With HSE06, we obtain for TbRu2B2 in I4/mmm a mean atomic volume of 14.8 Å^3/atom.
With HSE06, we obtain for IrNiPdTa in I-4m2 a mean atomic volume of 14.1 Å^3/atom.
Calculations on Cd2MgS3 in P3m1 (-1% biaxial strain in the (0001) plane) with MACE-MPA-0 (machine-learned potential) yield a mean atomic volume of 25.0 Å^3/atom.
With r²SCAN+rVV10+SOC, we obtain for Ag5Cu4 in I4/mmm a mean atomic volume of 14.5 Å^3/atom.
Calculations on ordered Al2Se1.5S1.5 in P1 with HSE06 yield a mean atomic volume of 23.8 Å^3/atom.
With r2SCAN, we obtain for BaCd2P2 in P-3m1 a mean atomic volume of 25.8 Å^3/atom.
Calculations on ordered Mg0.25Zn0.75S0.25Te0.25Se0.5 in Pmm2 with r2SCAN yield a mean atomic volume of 24.1 Å^3/atom.
Calculations on CuHg2InSe4 in I-4 (+0.5% biaxial strain in the (001) plane) with HISS yield a mean atomic volume of 26.6 Å^3/atom.
Calculations on ordered Sr0.5Ca0.5Co2Ge2 in Cmmm with r²SCAN+rVV10 yield a mean atomic volume of 16.4 Å^3/atom.
With HSE06, we obtain for Al5As2N2P in R3m a mean atomic volume of 16.9 Å^3/atom.
With r²SCAN-L, we obtain for Al5PtRu4 in P4/mmm a mean atomic volume of 13.6 Å^3/atom.
Calculations on SrCa2NP in P4/mmm with LDA yield a mean atomic volume of 21.3 Å^3/atom.
Calculations on LaO9Sc5 in Cm with r2SCAN yield a mean atomic volume of 12.0 Å^3/atom.
With r²SCAN+SOC, we obtain for NbSi2Ta2Zr in Cm a mean atomic volume of 16.8 Å^3/atom.
Calculations on MnO3Sr2 in Immm with PBEsol yield a mean atomic volume of 14.2 Å^3/atom.
With TPSS, we obtain for Br2FrK in R-3m a mean atomic volume of 45.9 Å^3/atom.
Calculations on AlCV2 MAX phase with optPBE-vdW yield a mean atomic volume of 12.1 Å^3/atom.
Calculations on ordered HgS0.5Se0.5 in Pmm2 with r2SCAN yield a mean atomic volume of 27.8 Å^3/atom.
Calculations on Zn2Cd3SSe4 in Imm2 with PET-OMAD-S+D3(BJ) (machine-learned potential) yield a mean atomic volume of 24.2 Å^3/atom.
With r²SCAN+D4+SOC, we obtain for ordered Cd0.75Hg0.25S0.25Te0.75 in P3m1 a mean atomic volume of 32.2 Å^3/atom.
Calculations on Fe3GeAl2 in P4/mmm with LDA yield a mean atomic volume of 11.2 Å^3/atom.
Calculations on ordered PtGeTe0.5S0.5 in P2_1 (at 10 GPa) with r2SCAN yield a mean atomic volume of 17.9 Å^3/atom.
Calculations on Bi12O20Sn in I23 (-1.2% uniaxial strain along [111]) with MACE-MPA-0 (machine-learned potential) yield a mean atomic volume of 16.9 Å^3/atom.
With PET-OMAD-S (machine-learned potential), we obtain for CrGe4V3Zr4 in C2/m (at 5 GPa) a mean atomic volume of 15.7 Å^3/atom.